Simulation summary

HfCoAl5 (P4/mmm) | DFT-PBEsol | theoretical electronic band gap: 0.00 eV